Calculated properties

compound; symmetry; system; functional; remark; result
tetragonal ZrBe12; I4/mmm; -; WC; -; density of states within about 0.4 eV of the Fermi level 0.188 states/eV per atom
hexagonal NbW3S8; P-6m2; +3% (0001) biaxial strain, out-of-plane dimension fixed; r²SCAN+rVV10; doubtful; density of states within about 0.4 eV of the Fermi level 0.185 states/eV per atom
trigonal Ge2SbInTe5; P3m1; ε_biax = +1.2% in the (0001) plane; rVV10; -; "density of states within about 0.4 eV of the Fermi level 0.282 states/eV per atom; energy relative to the unstrained cell 1.608 meV/atom; mean in-plane stress, positive in tension 0.705 GPa"
tetragonal AuLiSb; P4/nmm; -; LDA; -; density of states within about 0.4 eV of the Fermi level 0.478 states/eV per atom